Within PBE+D3(BJ), monoclinic ordered SnTe$_{0.5}$SSe$_{0.5}$ [Cm] is found to have a density of states within about 0.4 eV of the Fermi energy of 0.176 states/eV per atom.